crystal  case  method  remark  result
fcc Cu Σ3(112)[1-10] symmetric tilt GB with Ta solute  substituting for Cu, 1.6 solute atoms per nm²  PBEsol + Landauer transport  the same calculation in r2SCAN missed its lab check on pure metals' clean boundaries; may not be converged  excess specific resistance relative to the clean boundary 0.418 fΩ m²; area-normalized resistance 0.522 fΩ m²; mean electron reflection probability 37.0 %; ballistic Landauer conductance per unit area 0.7098 ×10¹⁵ S/m²
interstitial H solute at the (011) twin interface in NiSi with the MnP structure  3.01 solute atoms per nm²  LAK + Landauer transport  the same calculation in r2SCAN missed its lab check on pure metals' clean boundaries; may not be converged  excess specific resistance relative to the clean boundary 0.1 fΩ m²; area-normalized resistance 1.99 fΩ m²; mean electron reflection probability 52.7 %; ballistic Landauer conductance per unit area 0.2648 ×10¹⁵ S/m²
O impurity at an interstitial site in the Σ75 asymmetric GB of fcc Rh, θ = 52.2°, (3 -4 0)/(2 -11 10)  site ranked 1 of 164 from the most stable by a learned potential, 0.92 solute atoms per nm²  PBEsol + Landauer transport  the same calculation in r2SCAN missed its lab check on pure metals' clean boundaries  excess specific resistance relative to the clean boundary 0.010 fΩ m²; area-normalized resistance 0.433 fΩ m²; mean reflection coefficient for electrons arriving from the (3 -4 0) grain 50.3 %; mean reflection coefficient for electrons arriving from the (2 -11 10) grain 49.8 %; ballistic Landauer conductance per unit area 1.156 ×10¹⁵ S/m²
chlorine replacing nickel at a Σ5 (310)[001] symmetrical tilt boundary in CsCl-structured NiAl  3.86 solute atoms per nm²  PBEsol + Landauer transport  the same calculation in r2SCAN missed its lab check on pure metals' clean boundaries; the solute changed the boundary's structure  excess specific resistance relative to the clean boundary 0.486 fΩ m²; area-normalized resistance 1.04 fΩ m²; mean electron reflection probability 51.2 %; ballistic Landauer conductance per unit area 0.4912 ×10¹⁵ S/m²
Cl impurity at the bcc Mo Σ9 (114)[1-10] symmetric tilt GB  interstitial, 1.19 solute atoms per nm²  PBEsol + Landauer transport  the same calculation in r2SCAN missed its lab check on pure metals' clean boundaries; may not be converged  excess specific resistance relative to the clean boundary 0.118 fΩ m²; area-normalized resistance 0.959 fΩ m²; mean electron reflection probability 54.9 %; ballistic Landauer conductance per unit area 0.5723 ×10¹⁵ S/m²
hcp-Ru (21-31) twin boundary (solute: Ta)  substituting for Ru, 1.07 solute atoms per nm²  LAK + Landauer transport  the same calculation in r2SCAN missed its lab check on pure metals' clean boundaries; may not be converged  excess specific resistance relative to the clean boundary 0.037 fΩ m²; area-normalized resistance 0.816 fΩ m²; mean electron reflection probability 55.4 %; ballistic Landauer conductance per unit area 0.6787 ×10¹⁵ S/m²
Ru substituting for Al at the Σ3 (111)[1-10] symmetric tilt grain boundary in CsCl-type RuAl  1.62 solute atoms per nm²  PBEsol + Landauer transport  the same calculation in r2SCAN missed its lab check on pure metals' clean boundaries; may not be converged  excess specific resistance relative to the clean boundary -0.14 fΩ m²; area-normalized resistance 1.35 fΩ m²; mean electron reflection probability 65.3 %; ballistic Landauer conductance per unit area 0.4824 ×10¹⁵ S/m²
P substituting for Si at the (011) twin boundary in C54 TiSi2  3.53 solute atoms per nm², with a the shortest axis and c the longest  PBEsol + Landauer transport  the same calculation in r2SCAN missed its lab check on pure metals' clean boundaries; the solute hardly binds there; the solute's site lies off the boundary plane; may not be converged  excess specific resistance relative to the clean boundary 0.175 fΩ m²; area-normalized resistance 0.958 fΩ m²; mean electron reflection probability 36.9 %; ballistic Landauer conductance per unit area 0.3855 ×10¹⁵ S/m²
substitutional Al on Si sites at the Σ11 (113)[1-10] STGB in fluorite CoSi₂  2.13 solute atoms per nm²  LAK + Landauer transport  the same calculation in r2SCAN missed its lab check on pure metals' clean boundaries; may not be converged  excess specific resistance relative to the clean boundary -0.48 fΩ m²; area-normalized resistance 1.59 fΩ m²; mean electron reflection probability 55.8 %; ballistic Landauer conductance per unit area 0.3518 ×10¹⁵ S/m²
Ag-decorated Σ11 (113)[1-10] STGB of FCC Ir  substituting for Ir, 2.72 solute atoms per nm²  LAK + Landauer transport  the same calculation in r2SCAN missed its lab check on pure metals' clean boundaries; may not be converged  excess specific resistance relative to the clean boundary 0.221 fΩ m²; area-normalized resistance 0.520 fΩ m²; mean electron reflection probability 51.1 %; ballistic Landauer conductance per unit area 0.9821 ×10¹⁵ S/m²
Si at the Σ11 (113)[1-10] symmetric tilt grain boundary in fcc Al  substituting for Al, 2.52 solute atoms per nm²  PBEsol + Landauer transport  the same calculation in r2SCAN missed its lab check on pure metals' clean boundaries; may not be converged  excess specific resistance relative to the clean boundary 0.010 fΩ m²; area-normalized resistance 0.300 fΩ m²; mean electron reflection probability 31.3 %; ballistic Landauer conductance per unit area 1.042 ×10¹⁵ S/m²
Si substituting for Sc at the Σ3 (112)[1-10] symmetric tilt grain boundary in L12 Al3Sc  0.61 solute atoms per nm²  LAK + Landauer transport  the same calculation in r2SCAN missed its lab check on pure metals' clean boundaries; may not be converged  excess specific resistance relative to the clean boundary 0.040 fΩ m²; area-normalized resistance 1.81 fΩ m²; mean electron reflection probability 50.5 %; ballistic Landauer conductance per unit area 0.2782 ×10¹⁵ S/m²